DFT results

1. gas-phase addition of GeH4 to RuO4 to form RuO2(GeH3O)(OH): ωB97X-D3(BJ) H-Ge distance (broken bond, in the product) 3.92 Å, H-Ge Mayer bond order (broken bond, in the product) 0.00, H-O distance (new bond in the product) 0.97 Å, H-O Mayer bond order (new bond in the product) 0.93, Ge-O distance (new bond in the product) 1.80 Å, Ge-O Mayer bond order (new bond in the product) 0.87
2. Nb2N (space group P-31m), tin diffusion by exchange with a vacancy, on Nb's site, paired with a vacancy of Nb: r2SCAN (remark: not checked against measurements; activation energies built on it missed their lab check) migration barrier (within the (001) plane) 3.52 eV, upper bound on the migration barrier (in all three dimensions) 3.96 eV, top of the highest hop in which the guest moves (above the lowest guest-vacancy pair) 1.11 eV
3. non-crystalline In-Zn oxide of metal composition In:Zn = 1:2, O atom (bonded to 1 In and 3 Zn; 2.92 Å from the defect) at interstitial H (charge +1; as a hydroxyl; nearest metals Zn at 2.3 Å, Zn at 2.4 Å, Zn at 2.5 Å, In at 2.6 Å and Zn at 2.7 Å): LAK on r²SCAN geometries (remark: such values missed their lab check; a learned potential made the glass; includes a lasting rearrangement of the glass) quadrupole coupling C_Q of ¹⁷O 2.71 MHz
4. free-standing (011)-oriented film of polar orthorhombic HfO2 (Pmn21, 5 cation layers thick), indexed on a 3.4 × 5.1 × 3.8 Å cell, with 2 × (O replaced by 2 F) on each face per 43 Å² cell, faces named by its polarization as cut: r²SCAN+rVV10 (remark: not checked against measurements; the film left that phase as it relaxed, and what it became depends on the search) mean cation Bader charge in cation layer 1 (counted from the polarization's positive face) 2.69 e, mean cation Bader charge in cation layer 2 (counted from the polarization's positive face) 2.66 e, mean cation Bader charge in cation layer 3 (counted from the polarization's positive face) 2.66 e, mean cation Bader charge in cation layer 4 (counted from the polarization's positive face) 2.66 e, mean cation Bader charge in cation layer 5 (counted from the polarization's positive face) 2.69 e
5. non-crystalline In-Ga oxide of metal composition In:Ga = 1:5, O atom (bonded to 4 Ga; to 3 Ga without the defect; 3.64 Å from the defect) at an O vacancy holding one H (charge -1; as H on metal; the missing O was bonded to 3 Ga; nearest metals Ga at 1.9 Å, Ga at 2.1 Å, Ga at 2.2 Å, Ga at 3.2 Å and Ga at 3.3 Å): LAK on r²SCAN geometries (remark: such values missed their lab check; a learned potential made the glass; metals trap two of the electrons, and in HSE06 such forms are almost never as stable as charge +1; the sign means little, as η is near 1) quadrupole coupling C_Q of ¹⁷O -1.61 MHz
6. ZnO (P63mc) at a doping level of 1.2×10²¹ cm⁻³ (2.78% substitution of Zn by Ce), periodic array of neutral dopants, at the undoped r2SCAN lattice, site symmetry m, no spin-orbit coupling: TASK on r²SCAN geometries (remark: the same calculation in HSE06 missed its lab check; another form is close in energy, and other methods may prefer it) calculated change in the band gap (undoped host with as many electrons in jellium) -0.068 eV, rise of the absorption edge (undoped host with as many electrons in jellium) 1.225 eV, optical effective mass (undoped host with as many electrons in jellium) 0.458 m_e, unscreened plasma energy (undoped host with as many electrons in jellium) 1.88 eV
7. a single Re adatom on Cu(100): r²SCAN+rVV10 (remark: this method missed its lab check on metal adatoms; functionals disagree on its spin) adsorption energy from the free atom (negative if bound) -3.562 eV
8. Al on Si's site with added H near the interface of nitrided SiO2 on the polar faces of 4H-SiC, 0.5 Å into the 4H-SiC from interface 1, the Si face, (0001), of 4H-SiC against nitrided SiO2: HSE06 (remark: one site in one model) net spin moment (charge state -1) 1 μB, largest Hirshfeld spin of one atom, on C (charge state -1) 0.61 μB
9. ferroelectric LiNbO3 (space group R3c), Ir on Li's site: r²SCAN with HSE06 band edges (remark: a further charge may be stable; the carriers may be the host's own; a charge may not be stable) highest stable charge 6 e
10. beta-Ga2O3 (space group C2/m), Ca on Ga's site next to Hf on Ga's site, in its lowest form at each charge: HSEsol (remark: not checked against measurements) relaxation volume (charge +1, Fermi level at the valence band top) 18.0 Å³, relaxation volume (charge +1, Fermi level at the conduction band bottom) 25.1 Å³
11. β-Si3N4(0001) with 6.0 NH2/nm² and 6.0 NH/nm², band of the N-H stretch of weakly hydrogen-bonded NH2 bonded to Hf and Si (the lower in wavenumber of 2 such; one mode per cell) at the reacting site after the step N-H* + HfBr4 → N-HfBr3* + HBr, 1.5 nm² cell: rev-vdW-DF2 (remark: such values missed their lab check in r2SCAN+rVV10; the product may have lower forms) harmonic wavenumber 3200 cm-1
12. Al(CH3O) at Al-terminated ZrAl3(110) (D0₂₃ phase): r²SCAN+rVV10//rev-vdW-DF2 (remark: the same calculation in rev-vdW-DF2 missed its lab check) formation energy (against Al(s), CH4(g), H2O(g) and H2(g)) -0.09 eV
13. Ir (space group Fm-3m), Al impurity on the (111) surface, unreconstructed, with the B step (close-packed, with a triangular microfacet), on the vicinal (332) surface with terraces 12.5 Å wide, one Al per 8.1 Å of step: r²SCAN+rVV10 on rescaled PBEsol geometries (remark: this method missed its lab check) binding energy to the step (from its best terrace site to its best step site, positive if it gathers at steps) 0.49 eV, change in the step energy per length (on moving the Al from the terrace to the step) -60 meV/Å, log10 of the ratio of its best step site's occupancy to its best terrace site's (dilute Boltzmann estimate at 25 °C) 8.3, log10 of the ratio of its best step site's occupancy to its best terrace site's (dilute Boltzmann estimate at 200 °C) 5.2, log10 of the ratio of its best step site's occupancy to its best terrace site's (dilute Boltzmann estimate at 400 °C) 3.7
14. the reaction CHCHCHCHCHCO* → CHCHCHCHCH* + CO* on Rh(100): optB88-vdW//rev-vdW-DF2 (remark: the same calculation in rev-vdW-DF2 missed its lab check) activation barrier from the adsorbed reactant 0.64 eV
15. bare Pd(111), C atom (bonded to H, O and 2 C) of intact adsorbed iPrOH, coverage 0.95 per nm²: RPBE ΔSCF on r²SCAN+rVV10 geometries (remark: not checked against measurements) core-level C 1s binding-energy shift (relative to C bonded to H, O and 2 C in gaseous iPrOH, after adding the adsorbate-free surface's work function) -0.81 eV
16. non-crystalline In-Zn oxide of metal composition In:Zn = 1:1, O atom (bonded to 1 In and 3 Zn; 2.94 Å from the defect) at an O vacancy with one H 4.1 Å away (charge -1; as H on metal; the missing O was bonded to 2 In and 2 Zn; the metals nearest to the vacant site are Zn at 1.6 Å, In at 1.8 Å, In at 2.5 Å, In at 3.1 Å and Zn at 3.3 Å): r2SCAN (remark: not checked against measurements; a learned potential made the glass; metals trap two of the electrons, and in HSE06 such forms are almost never as stable as charge +1; without the cell's charged background, about 0.2 eV higher per unit of positive charge; with the core hole its sign may differ) initial-state O 1s binding-energy shift (relative to its element's mean in the defect-free film) 0.38 eV, initial-state O 1s binding-energy shift (relative to the same atom without the defect) 0.05 eV
17. Zn in place of one Al atom 2.9 Å below the Al-terminated NiAl(100) surface: BEEF-vdW on rescaled rev-vdW-DF2 geometries (remark: the same calculation in rev-vdW-DF2 missed its lab check on pure metals) segregation energy (from the like site 5.7 Å deep, negative if this site is favored) -0.10 eV
18. decomposition of SiH3I* into SiH3* and I* over Ni/Si-terminated NiSi(010) (lattice constants ordered b < a < c): harmonic transition-state theory on optB88-vdW//rev-vdW-DF2 (remark: the same calculation in rev-vdW-DF2 missed its lab check on barriers; a pose with a barely broken bond is lower; it probably has a faster way to split) log10 of the backward rate constant in s⁻¹ (300 °C, per site at unit coverages) 6.1
19. tungsten (110) surface with half a monolayer of oxygen adsorbed in three-fold hollows in a (2×1) pattern, reaction WF6 → WF5* + F* (dissociative adsorption), 1.13 nm² cell: r²SCAN+rVV10 (remark: this method missed its lab check on barriers; a structure isn't fully relaxed; the saddle covers only part of the step; the saddle may be that of another motion) activation barrier (from the adsorbed state) 0.29 eV, transition-state energy (relative to the separated reactants) -0.47 eV, reverse barrier 0.45 eV, overall barrier (largest rise from any state to a later one) 0.29 eV
20. non-crystalline Ga-Zn oxide of metal composition Ga:Zn = 1:2, Zn atom (bonded to 4 O; 3.57 Å from the defect) at an O vacancy (charge 0; the missing O was bonded to 1 Ga and 2 Zn; nearest metals Zn at 1.3 Å, Ga at 1.6 Å, Zn at 1.7 Å, Zn at 3.4 Å and Ga at 3.5 Å): LAK on r²SCAN geometries (remark: such values missed their lab check; a learned potential made the glass) quadrupole coupling C_Q of ⁶⁷Zn 33.5 MHz
21. ordered PbZr0.5Ti0.5O3 (space group R3m), vanadium on the lead site, on the 3a site with 9 O neighbours at a mean 2.77 Å: r²SCAN with HSE06 band edges (remark: a further charge may be stable; this method missed its lab check) highest stable charge 3 e
22. IrO2 (space group P42/mnm), Ga solute, rich limits set by the pure elements or spontaneous vacancies, ignoring other compounds: RPBE on r²SCAN geometries (remark: the same calculation in r2SCAN missed its lab check) equilibrium activation energy of diffusion by Ir vacancies, from its most stable site (Ir-rich) 6.35 eV, equilibrium activation energy of diffusion by Ir vacancies, from its most stable site (O-rich) 4.53 eV
23. sphalerite (ZnS), tin on the zinc site (Sn_{Zn}), charge 0, atom: S with 3 Zn at 2.30 to 2.32 Å and 1 Sn at 2.69 Å, 2.7 Å from the defect: HSE06 ΔSCF on r²SCAN geometries (remark: such values missed their lab check, which had only other elements) core-level S 2p binding-energy shift (relative to the perfect crystal) -0.60 eV
24. H2 adsorbed on the Al-terminated RuAl(100) surface precovered with 14.9 Al atoms/nm², 1.07 nm² cell: RPBE//rev-vdW-DF2 (remark: the same calculation in rev-vdW-DF2 missed its lab check on clean surfaces; the layer is metastable) adsorption energy (negative if bound) 0.01 eV, change in adsorption energy from the clean surface (positive if weaker) 0.01 eV